K3ClI2 [P-3m1] / DFT (PBEsol) / m_h* (harmonic average over directions): 1.127 m_0 / G_H: 7.12 GPa / E_Hill: 18.21 GPa / elastic constant C11: 22.42 GPa / elastic constant C12: 8.00 GPa
Nb2Cr2CN [P4mm] / PET-OMat-S (machine-learned potential) / atomic volume: 11.6 Å³ per atom
GeSi11 [Cm] / PET-MAD-S 1.6 (machine-learned potential) / G_H: 54.70 GPa / E_Hill: 135.3 GPa / isotropic Poisson ratio (VRH): 0.237 / H_V (empirical estimate): 8.260 GPa / isotropic aggregate V_P: 7.821 km s⁻¹ / shear sound speed (polycrystalline): 4.593 km s⁻¹
Mg2ZnO3 [P-3m1], uniaxial [0001] strain of -0.5% / DFT (PBEsol) (remark: without LO-TO splitting) / highest phonon wavenumber at q = 0 (without LO–TO splitting): 616 1/cm
Li4TaCo3O8 [R-3m] / RPBE / magnetic moment: 0.62 μ_B/atom
CdHgZn2Te4 [I-4], uniaxial [110] strain of +2.25% / DFT (PBEsol) / atomic volume: 31.2 Å³ per atom
Sn4Ge3Pb3 [Imm2] / MACE-MPA-0 (machine-learned potential) (remark: without LO-TO splitting) / highest phonon wavenumber at q = 0 (without LO–TO splitting): 180 1/cm
NbMoS4 [P-3m1], (0001) plane strained biaxially by -0.8% / DFT-LDA / calculated bandgap: 0.00 eV